First-principles data

When Y$_4$CN [Imma] is calculated with DFT-r2SCAN, the elongation of the equilibrium shape is 1.03, the flatness of the equilibrium shape is 1.062, the mean surface energy of the equilibrium shape is 1.02 J/m² and the formation energy of a 5 nm particle is -0.627 eV per atom.

We ran DFT-r2SCAN on AgSnF6 [P-1] and found that its elongation of the equilibrium shape is 1.1, its flatness of the equilibrium shape is 1.65, its share of the equilibrium shape on its main form of face is 45 %, its mean surface energy of the equilibrium shape is 0.27 J/m², its formation energy of a 5 nm particle is -2.132 eV per atom and its sphericity of the equilibrium shape is 0.792.

When Zr$_{10}$Hg$_3$Sb$_3$ [P$\bar{6}$2m] is calculated with DFT-r2SCAN, the elongation of the equilibrium shape is 1, the flatness of the equilibrium shape is 1.06, the share of the equilibrium shape on its main form of face is 37.1 %, the mean surface energy of the equilibrium shape is 1.51 J/m², the formation energy of a 5 nm particle is -0.261 eV per atom and the sphericity of the equilibrium shape is 0.96.

We ran DFT-r2SCAN on Ba(BF$_4$)(PF$_6$) [P$\bar{6}$2m] (remark: with most of the surface rearranged) and found that its elongation of the equilibrium shape is 1.15, its flatness of the equilibrium shape is 1, its share of the equilibrium shape on its main form of face is 49 %, its mean surface energy of the equilibrium shape is 0.27 J/m², its formation energy of a 5 nm particle is -3.272 eV per atom and its sphericity of the equilibrium shape is 0.94.

When FeCo5 [Cmmm] is calculated with DFT-r2SCAN, the elongation of the equilibrium shape is 1.08, the flatness of the equilibrium shape is 1, the share of the equilibrium shape on its main form of face is 36 %, the mean surface energy of the equilibrium shape is 2.61 J/m², the formation energy of a 5 nm particle is 0.210 eV per atom and the sphericity of the equilibrium shape is 0.96.

When NaSc3S4 [P6_3/mmc] is calculated with DFT-r2SCAN, the elongation of the equilibrium shape is 1, the flatness of the equilibrium shape is 1.25, the mean surface energy of the equilibrium shape is 0.809 J/m², the formation energy of a 5 nm particle is -1.929 eV per atom and the sphericity of the equilibrium shape is 0.92.

When ErMgPd [P$\bar{6}$2m] is calculated with DFT-r2SCAN, the elongation of the equilibrium shape is 1.02, the flatness of the equilibrium shape is 1, the share of the equilibrium shape on its main form of face is 44 %, the mean surface energy of the equilibrium shape is 1.12 J/m², the formation energy of a 5 nm particle is -0.526 eV per atom and the sphericity of the equilibrium shape is 0.96.

When Ruddlesden-Popper Sr$_3$Fe$_2$O$_6$ is calculated with r2SCAN+rVV10, the elongation of the equilibrium shape is 1, the flatness of the equilibrium shape is 1.16, the share of the equilibrium shape on its main form of face is 34 %, the mean surface energy of the equilibrium shape is 1.067 J/m², the formation energy of a 5 nm particle is -2.459 eV per atom and the sphericity of the equilibrium shape is 0.91.

When anti-K2NiF4-type Ba$_4$Bi$_2$O is calculated with DFT-r2SCAN, the elongation of the equilibrium shape is 1, the flatness of the equilibrium shape is 1.44, the share of the equilibrium shape on its main form of face is 37 %, the mean surface energy of the equilibrium shape is 0.42 J/m², the formation energy of a 5 nm particle is -1.566 eV per atom and the sphericity of the equilibrium shape is 0.89.

When olivine-type Ca$_2$SnS$_4$ is calculated with r2SCAN+rVV10, the elongation of the equilibrium shape is 1.13, the flatness of the equilibrium shape is 1.041, the share of the equilibrium shape on its main form of face is 37 %, the mean surface energy of the equilibrium shape is 0.66 J/m², the formation energy of a 5 nm particle is -1.482 eV per atom and the sphericity of the equilibrium shape is 0.93.

When MgZnSnO$_4$ [Imma] is calculated with DFT-r2SCAN, the elongation of the equilibrium shape is 1.03, the flatness of the equilibrium shape is 1.241, the share of the equilibrium shape on its main form of face is 32 %, the mean surface energy of the equilibrium shape is 1.43 J/m², the formation energy of a 5 nm particle is -1.998 eV per atom and the sphericity of the equilibrium shape is 0.92.

When B20 osmium monosilicide is calculated with DFT-r2SCAN, the elongation of the equilibrium shape is 1, the flatness of the equilibrium shape is 1, the mean surface energy of the equilibrium shape is 2.426 J/m² and the formation energy of a 5 nm particle is -0.120 eV per atom.

We ran r2SCAN+rVV10 on SrHgIn$_3$ [I4mm] and found that its elongation of the equilibrium shape is 1.15, its flatness of the equilibrium shape is 1, its mean surface energy of the equilibrium shape is 0.72 J/m², its formation energy of a 5 nm particle is -0.280 eV per atom and its sphericity of the equilibrium shape is 0.94.

When Sc2NpO6 [P42/mnm] is calculated with DFT-r2SCAN, the elongation of the equilibrium shape is 1.25, the flatness of the equilibrium shape is 1, the share of the equilibrium shape on its main form of face is 34 %, the mean surface energy of the equilibrium shape is 1.165 J/m², the formation energy of a 5 nm particle is -3.384 eV per atom and the sphericity of the equilibrium shape is 0.94.

We ran r2SCAN+U on triclinic nickel metavanadate and found that its elongation of the equilibrium shape is 1.076, its flatness of the equilibrium shape is 1.51, its share of the equilibrium shape on its main form of face is 31 %, its mean surface energy of the equilibrium shape is 0.65 J/m² and its formation energy of a 5 nm particle is -2.047 eV per atom.

We ran DFT-r2SCAN on MnNiSi [Pnma] and found that its elongation of the equilibrium shape is 1.01, its flatness of the equilibrium shape is 1.04, its share of the equilibrium shape on its main form of face is 34 %, its mean surface energy of the equilibrium shape is 1.896 J/m², its formation energy of a 5 nm particle is -0.349 eV per atom and its sphericity of the equilibrium shape is 0.95.

When CoSn3 [Cmce] is calculated with r2SCAN+rVV10, the elongation of the equilibrium shape is 1.05, the flatness of the equilibrium shape is 1.27, the share of the equilibrium shape on its main form of face is 21 %, the mean surface energy of the equilibrium shape is 0.894 J/m², the formation energy of a 5 nm particle is 0.186 eV per atom and the sphericity of the equilibrium shape is 0.94.

When monoclinic zinc tungstate is calculated with r2SCAN+U+rVV10, the elongation of the equilibrium shape is 1.09, the flatness of the equilibrium shape is 1.51, the share of the equilibrium shape on its main form of face is 22 %, the mean surface energy of the equilibrium shape is 0.96 J/m², the formation energy of a 5 nm particle is -2.013 eV per atom and the sphericity of the equilibrium shape is 0.911.

When Sc3C2 [R-3m] is calculated with r2SCAN+D4, the elongation of the equilibrium shape is 1, the flatness of the equilibrium shape is 2.09, the share of the equilibrium shape on its main form of face is 34 %, the mean surface energy of the equilibrium shape is 1.20 J/m² and the formation energy of a 5 nm particle is -0.421 eV per atom.

When Ti$_3$Nb$_2$B$_6$ [Cmmm] is calculated with DFT-r2SCAN, the elongation of the equilibrium shape is 1.03, the flatness of the equilibrium shape is 1.067, the share of the equilibrium shape on its main form of face is 40 %, the mean surface energy of the equilibrium shape is 3.17 J/m², the formation energy of a 5 nm particle is -0.683 eV per atom and the sphericity of the equilibrium shape is 0.94.

When Ti$_2$WGa [P4/mmm] is calculated with r2SCAN+rVV10, the elongation of the equilibrium shape is 1, the flatness of the equilibrium shape is 1.158, the share of the equilibrium shape on its main form of face is 23 %, the mean surface energy of the equilibrium shape is 2.65 J/m², the formation energy of a 5 nm particle is -0.024 eV per atom and the sphericity of the equilibrium shape is 0.95.

When AgZn$_2$AlS$_4$ [I$\bar{4}$2m] is calculated with r2SCAN+rVV10, the elongation of the equilibrium shape is 1.03, the flatness of the equilibrium shape is 1, the share of the equilibrium shape on its main form of face is 43 %, the mean surface energy of the equilibrium shape is 0.708 J/m², the formation energy of a 5 nm particle is -0.815 eV per atom and the sphericity of the equilibrium shape is 0.94.

When La$_2$YO$_3$ [P$\bar{3}$m1] is calculated with DFT-r2SCAN, the elongation of the equilibrium shape is 1, the flatness of the equilibrium shape is 1.05, the share of the equilibrium shape on its main form of face is 57 %, the mean surface energy of the equilibrium shape is 0.976 J/m², the formation energy of a 5 nm particle is -2.955 eV per atom and the sphericity of the equilibrium shape is 0.92.

We ran r2SCAN+rVV10 on ilmenite NaBiO3 [R-3] and found that its elongation of the equilibrium shape is 1, its flatness of the equilibrium shape is 2.17, its share of the equilibrium shape on its main form of face is 32 %, its mean surface energy of the equilibrium shape is 0.75 J/m², its formation energy of a 5 nm particle is -1.232 eV per atom and its sphericity of the equilibrium shape is 0.86.